Simulation summary

compound  symmetry  theory  remark  formation energy [eV/atom]  experimental value
monoclinic hafnium molybdenum silicide (Hf2Mo3Si4)  #14  rev-vdW-DF2  doubtful: it includes the strain energy of another functional's geometry  -0.64  -
Mg3N2  Ia-3  PBEsol+D3(BJ)  doubtful: it includes the strain energy of another functional's geometry  -0.90  formation enthalpy -461 kJ/mol (cubic)